According to r2SCAN, Ba2ScGaO5 (Imma) has a V/N of 15 Å^3/atom.
At the r2SCAN+rVV10 level, Bi3NaSe5 (C2/m) shows an ε_s of 82.
At the r2SCAN+U level, Mo3V2O14 (Pna2_1) shows a ρ_calc of 3.79 g cm⁻³ and an E_compound − E_competing phases of 26 meV per atom.
According to Boltzmann equation in the hybrid HSE06, Be2AlPN4 (Pmn21) has a proportion of lattice thermal conductivity due to interband phonon tunnelling at 300 K (Boltzmann transport, HSE06) of 0.20 %, a ratio of maximum to minimum directional lattice thermal conductivity at 300 K from the Boltzmann transport equation with HSE06 of 1.35, a lattice contribution to the thermal conductivity at 300 K, minimized over direction (Boltzmann equation, HSE06 hybrid functional) of 86.27 W/(m K), an average phonon linewidth-to-frequency ratio at 300 K from the Boltzmann transport equation with HSE06 of 0.22 % and an average lattice thermal conductivity at 300 K (HSE06) of 103.6 W/(m K).
At the Boltzmann equation in r2SCAN level, CdCu2SiTe2S2 (C2) shows a fraction of the phonon thermal conductivity carried by interband tunneling at 300 K (r2SCAN BTE) of 1.93 %, a highest-to-lowest directional ratio of lattice thermal conductivity κ_l at 300 K obtained by solving the BTE with r2SCAN force constants of 1.12, a worst-direction phonon thermal conductivity k_ph at 300 K (Boltzmann transport, r2SCAN) of 3.46 W/(m K), a ⟨Γ/ω⟩ (phonon BTE, r2SCAN, 300 K) of 2.71 % and a mean κ_lat at T = 300 K obtained by solving the phonon Boltzmann equation with r2SCAN force constants of 3.73 W/(m K).
According to r2SCAN, CaInSn (P63mc) has a ρ_calc of 5.10 g cm⁻³, an E_compound − E_competing phases of 77 meV per atom, a cohesive energy (E_coh) of 3.08 eV per atom and a DOS at E_F of 0.21 per eV per atom.
At the HSE06 level, InKS2 (R-3m) shows a computed smallest direct band-gap energy E_g,dir of 3.20 eV and a computed E_g (with SOC) of 3.01 eV.
At the HSE06, on the structure from r2SCAN level, LiLuF4 (I41/a) shows an ε_∞ (HSE06) of 2.20.
At the r2SCAN level, BeY6I12 (Pm) shows a V/N of 37 Å^3/atom.
According to r2SCAN, Nb2CN (R-3m) has a V/N of 11 Å^3/atom.
According to r2SCAN, MgYLuS4 (Imma) has a bulk modulus B of 68 GPa.
At the r2SCAN level, a pyrochlore yttrium dititanate(111) slab shows a surface energy of 1.3 J m-2.
According to r2SCAN, Ge2SbAsSe2 (P3m1) has a bulk modulus B of 27 GPa.
At the DD-r2SCANH with spin-orbit coupling level, Mo3W4Te6S8 (R3) shows an excess of the smallest direct bandgap over the fundamental bandgap at the DD-r2SCANH level of 0.12 eV.
According to r2SCAN+rVV10, an ordered In0.8Ga0.2N(201) slab (P2_1) has a surface energy of 1.7 J m-2.
At the PBEsol level, ordered TaGe0.25Si1.75 (C2) shows a bulk modulus B of 181 GPa.